Q: What does HSE06+D3 give for a sheet of LuSbI6 (space group C2) (3 layers)?
A: The electron affinity is 3.37 eV.

Task: estimate the HSE06 result for the (100) surface of YSc4AlN6 (space group C2/m) (9.5 Å film).
Answer: electron affinity 2.16 eV

Q: What does LDA give for the (100) surface of RbSbSr (space group P4/nmm) (thickness t = 5.6 Å)?
A: The electron affinity is 1.99 eV.

Q: What does PBEsol give for Se replacing F in a sheet of F2O2U (1 out of 14) (remark: doubtful: the result may have an error that comes from the set-up or the analysis)?
A: The electron affinity is 7.59 eV.

Task: estimate the PBEsol result for the (11-20) surface of CuIrS2 (space group R-3m) (thickness t = 10.7 Å).
Answer: electron affinity 4.98 eV

Task: estimate the LDA result for the (010) surface of Bi3SbTe6 (space group P21/m) (8.6 Å film).
Answer: electron affinity 4.34 eV

Task: estimate the HSE06 result for the (100) surface of ordered In0.5Ga0.5N (space group Pmc2_1) (thickness t = 8.3 Å).
Answer: electron affinity 4.24 eV

Q: What does HSE06 give for the (110) surface of double perovskite Ba2O6OsY (thickness t = 11.8 Å) (remark: not the ground state; doubtful)?
A: The electron affinity is 3.44 eV.

Q: What does HISS give for the (110) surface of RbUAuTe3 (space group Cmcm) (4.2 Å film) (remark: doubtful: this k-mesh is coarse for a metal)?
A: The electron affinity is 3.36 eV.

Task: estimate the r2SCAN result for the (010) surface of Bi2CsPb2Rb (space group Imm2) (thickness t = 14.0 Å).
Answer: electron affinity 2.90 eV

Q: What does r2SCAN give for the (100) surface of InO4Ta (space group Cmmm) (thickness t = 16.9 Å)?
A: The electron affinity is 6.09 eV.

Task: estimate the HISS result for the (11-20) surface of AsAuCa (space group P6_3mc) (thickness t = 6.6 Å).
Answer: electron affinity 2.88 eV